Computed values

| Formula | Space group | Functional | Main component Vzz of the EFG tensor at B [×10²¹ V/m²] | ηQ(B) | B quadrupolar coupling constant CQ (absolute value) [MHz] | Highest pure quadrupole resonance frequency of boron [MHz] |
|---|---|---|---|---|---|---|
| CsSi2BO6 | I41/acd | DFT-r2SCAN | -0.191 | 0.18 | 0.188 | 0.094 |